Formula, System, Method, Remark, Result
amorphous Al2O3 on amorphous In3GaZn2O8, "O vacancy with added 2 H (charge +3; spin moment 1 μB; 1.9 Å into the amorphous In3GaZn2O8 from the interface; nearest its centre are O at 1.1 Å, H at 1.2 Å and H at 1.3 Å) in a stack", PBEsol on HSE06 geometries, atoms' shifts narrowly missed their lab check; one small model of the interface; includes a wider rearrangement of the stack; the passivant doesn't stay bonded at the defect, initial-state shift in the 3d binding energy of one indium atom caused by the defect centered 3.6 Å away 1.27 eV; initial-state shift in the 2p binding energy of one zinc atom caused by the defect centered 3.6 Å away 0.70 eV; initial-state shift in the 2p binding energy of one zinc atom caused by the defect centered 3.9 Å away 0.46 eV; initial-state O 1s BE shift due to the defect for the atom with the lower of 2 distinct values 4.0 Å from its center 0.56 eV; defect-induced initial-state O 1s binding-energy shift for one atom 4.0 Å from the defect center (higher-valued of 2 site types at that distance) 1.11 eV; initial-state shift in the 1s binding energy of one oxygen atom caused by the defect centered 4.4 Å away -0.34 eV
Al2O3/In0.5Ga0.5As(001) with the substrate ending in a cation plane, "Ga dangling bond (backed by two As and one O) (charge +1; 0.9 Å into the In0.5Ga0.5As from the interface; nearest its centre are Ga at 0.0 Å, O at 1.8 Å and As at 2.4 Å) in a stack", PBEsol on HSE06 geometries, atoms' shifts narrowly missed their lab check; one small model of the interface; the alloy is an ordered stand-in, "initial-state shift in the 3d binding energy of one indium atom caused by the defect centered 3.5 Å away 0.28 eV; initial-state shift in the 2p binding energy of one gallium atom caused by the defect centered 3.7 Å away 0.30 eV; initial-state shift in the 1s binding energy of one oxygen atom caused by the defect centered 3.9 Å away 0.22 eV; initial-state shift in the 2p binding energy of one aluminum atom caused by the defect centered 4.0 Å away 0.16 eV; initial-state shift in the 3d binding energy of one indium atom caused by the defect centered 4.0 Å away 0.23 eV; initial-state contribution to the defect-induced As 3d binding-energy shift ΔEB, averaged over 2 atoms at a distance of 4.2 Å from the defect center 0.21 eV"